Calculated properties

crystal; space group; system; method; remark; result
In2Al2P3As; Pmm2; Cd substituting for Al (next to 4 P), 1 in 8; DFT (r2SCAN); doubtful; substitutional energy 1.79 eV
ZrTaC2; R-3m; neutral Ta vacancy, 28-atom cell; optB86b-vdW; -; DOS within ~0.4 eV of EF 0.256 states/eV per atom
rhombohedral ordered Ga0.5Al0.5P; R3m, No. 160; -; DFT (PBE); -; "Voigt–Reuss–Hill shear modulus 49.24 GPa; polycrystalline Young's modulus (Hill) 122.6 GPa; C11 155.1 GPa; C12 48.08 GPa; C13 37.90 GPa; C33 163.3 GPa"
Fe2CoPd; Cmcm; (001) surface, 4.0 Å film; optB88-vdW; -; vacuum work function 4.64 eV
monoclinic ordered Sc0.8Al0.2N; C2/m, No. 12; -; PET-OMAD-S (machine-learned potential); -; "Voigt–Reuss–Hill shear modulus 156.3 GPa; polycrystalline Young's modulus (Hill) 375.3 GPa; polycrystalline Poisson's ratio ν (Hill average) 0.200; polycrystalline longitudinal sound velocity 9.810 km/s; polycrystalline transverse sound velocity 6.005 km/s; Debye temperature from elastic constants 898.5 K"
InBPSb; P3m1; (11-20) surface, 3.9 Å film; PBE0@PBE; -; ionization potential 5.81 eV
Ru2CoNi; Pmmm; (110) surface, 6.3 Å film; DFT (r2SCAN); doubtful: it includes the strain energy of another functional's geometry; surface energy σ 2.23 J m-2
cubic ordered LiBr0.75Cl0.25; Pm-3m, No. 221; -; DFT (PBE); -; "ρ 3.143 g cm⁻³; ⟨dNN⟩ 2.715 angstrom; unit-cell edge length a 5.429 angstrom; avg. distance from Cl to its 6 NNs 2.715 angstrom; avg. distance from Br to its 6 NNs 2.715 angstrom"